First-principles data

When AlAg₇F₁₂ [#2] is calculated with r²SCAN, the net moment is 0.00 μB/atom.
When IrNp₃Rb₂O₁₂ [#1] is calculated with r²SCAN+U, the net moment is 0.00 μB/atom.
When Mn6CN2 [P-31m] is calculated with r²SCAN, the net moment is 0.00 μB/atom.
When RbRe2O2F9 [P2/c] is calculated with r²SCAN+rVV10, the net moment is 0.07 μB/atom.
When UCr₂K₂Te₆ [#12] is calculated with r²SCAN+rVV10, the net moment is 0.73 μB/atom.
We ran r²SCAN+U on Mn₃La₂BaO₉ [#165] and found that its net moment is 0.73 μB/atom.
We ran r²SCAN+U on Mn₅As₃O₁₂Cl [#176] and found that its net moment is 0.00 μB/atom.
We ran r²SCAN+U on CuMn₂P₃O₁₂ [#2] and found that its net moment is 0.33 μB/atom.
When Bi₈Rh₃Y₄ [#115] is calculated with r²SCAN+rVV10, the net moment is 0.05 μB/atom.
When La2CoZnC [P4/mmm] is calculated with r²SCAN, the net moment is 0.00 μB/atom.
We ran r²SCAN on Cu₂Y₄SrBaO₁₀ [#26] and found that its net moment is 0.00 μB/atom.
We ran r²SCAN on Au₂Ti₆ON [#225] and found that its net moment is 0.29 μB/atom.
We ran r²SCAN on LaMn4P12 [Im-3] and found that its net moment is 0.29 μB/atom.
We ran r²SCAN on PdMgY₄ [#216] and found that its net moment is 0.10 μB/atom.
We ran r²SCAN+rVV10 on Rb3LaCe2S6 [C2/m] and found that its net moment is 0.17 μB/atom.
We ran r²SCAN on Pu₃RbCs₂F₁₂ [#166] and found that its net moment is 0.83 μB/atom.
We ran r²SCAN on Pd₂ThEu [#11] and found that its net moment is 0.00 μB/atom.
We ran r²SCAN on AgMnY₂ [#123] and found that its net moment is 0.94 μB/atom.
When Mn₂VHf [#225] is calculated with r²SCAN, the net moment is 0.68 μB/atom.
When PdHg₂KBr₈ [#2] is calculated with r²SCAN+rVV10, the net moment is 0.00 μB/atom.
We ran r²SCAN on PuCs₂F₆ [#164] and found that its net moment is 0.44 μB/atom.
We ran r²SCAN+U on In₂FeNaF₆ [#225] and found that its net moment is 0.00 μB/atom.
We ran r²SCAN on Al₂PtEuGe [#107] and found that its net moment is 0.00 μB/atom.
We ran r²SCAN+rVV10 on VAgSrTe₃ [#11] and found that its net moment is 0.33 μB/atom.
When PuNaAs₂O₇ [#1] is calculated with r²SCAN, the net moment is 0.00 μB/atom.
When UPdNaSe₃ [#63] is calculated with r²SCAN, the net moment is 0.00 μB/atom.
When FeLuRbO₃ [#63] is calculated with r²SCAN+U, the net moment is 0.00 μB/atom.
We ran r²SCAN on Rh₅Ni₄ [#139] and found that its net moment is 0.85 μB/atom.
When Sc6MnSn2 [P-62m] is calculated with r²SCAN, the net moment is 0.03 μB/atom.
We ran r²SCAN on NbYGe [#129] and found that its net moment is 0.23 μB/atom.
When CrTaB₃ [#63] is calculated with r²SCAN, the net moment is 0.00 μB/atom.
We ran r²SCAN on Sn₂₃Fe₆ [#225] and found that its net moment is 0.00 μB/atom.